Computed values

| Compound | Symmetry | Functional | ⟨γ⟩_Wulff (MLIP-relaxed slabs, not DFT-relaxed) [J/m²] | Area fraction of the dominant facet family in the Wulff shape (MLIP-relaxed slabs, no DFT relaxation) [%] | Flatness of the equilibrium crystal shape from slabs relaxed with a machine-learning potential rather than DFT | Wulff shape elongation (MLIP-relaxed slabs, no DFT relaxation) | Sphericity of the equilibrium crystal shape from slabs relaxed with a machine-learning potential rather than DFT |
|---|---|---|---|---|---|---|---|
| Sn<sub>3</sub>Ti<sub>2</sub> | Cmce | a learned potential, on slabs that it relaxed and DFT didn't | 1.34 | 22 | 1.154 | 1.01 | 0.96 |